Calculations on the orthorhombic strontium metavanadate(001) surface (No. 62) with r2SCAN yield an adsorption energy of H on an anion of -0.46 eV. Calculations on the orthorhombic magnesium zirconium molybdate(110) surface (No. 33) with r2SCAN yield an adsorption energy of H on an anion of 0.00 eV. With r2SCAN, we obtain for the cubic Gd3YO6(111) surface (No. 206) (on: anion) an adsorption energy of H on an anion of 0.28 eV. With r2SCAN, we obtain for the orthorhombic bismuth chromite(100) surface (on: anion) an adsorption energy of H on an anion of -0.29 eV.